GaAs (gallium arsenide) (space group F4̄3m), As_Ga at the perfect screw dislocation, Burgers vector 1/2⟨110⟩, line along ⟨110⟩, core structure: glide set, reconstructed with a double period, one defect per 16.0 Å of line / r²SCAN / distance between arsenic and its closest atom in the bulk, charge +1: 2.55 angstrom / Löwdin atomic charge on As in the bulk (q = +1): 0.22 e / Hirshfeld-projected atomic moment of arsenic in the bulk for defect charge +1: 0.07 Bohr magnetons